TaRu5Si4 in P4/mmm, tetragonal (+1.5% biaxial strain in the (110) plane, other dimensions held) was studied in PBEsol+DMFT, where its largest lasting moment of a d shell in the paramagnet equals 0.073 μB, its largest instantaneous moment of a d shell equals 1.448 μB and its mass enhancement of the quasiparticles equals 1.068.